Calculated properties

compound, space group, case, method, remark, surface energy per unit area [J/m^2]
Pd3AuBi6Sb2, R-3, "(0001) facet, 4.0 Å thin film", HSE06, doubtful: it includes the strain energy of another functional's geometry, 0.28